W2Co3Ge (space group P63/mmc) was studied in DFT-PBEsol, where its ΔE_f equals -0.16 eV/atom.

Within DFT-r2SCAN, Nb17V16Ge15 (space group Cm) is found to have a magnetization M of 0.00 μB per atom.

The (001) surface plane of Ni37Os2O40 (space group P-1) (on: cation) was studied in r2SCAN+U, where its ΔE_ads(CO) at a metal/metalloid cation site equals -3.61 eV.

Within DFT-r2SCAN, Ca2LaMoO5N (space group Cmc21) is found to have a ρ of 4.44 g/cm^3, a decomposition energy ΔE_d (compound minus competing phases) of 5 meV/atom and an energy of cohesion of 6.04 eV/atom.

Mg2As2O7 (magnesium pyroarsenate) (space group P21/c) was studied in DFT (LDA), where its ΔE_f equals -2.13 eV/atom.

Within DFT-r2SCAN, Cu3Sb (space group P63/mmc) is found to have a V/N of 14.6 A^3/atom.

Within DFT-r2SCAN, the (112) surface plane of Nb5Si3 (pentaniobium trisilicide) (space group I4/mcm) is found to have a surface energy σ of 2.40 J m⁻².

ThTaN3 (space group Pmn21) was studied in DFT-PBEsol, where its ρ equals 11.72 g/cm^3 and its decomposition energy ΔE_d (compound minus competing phases) equals -188 meV/atom.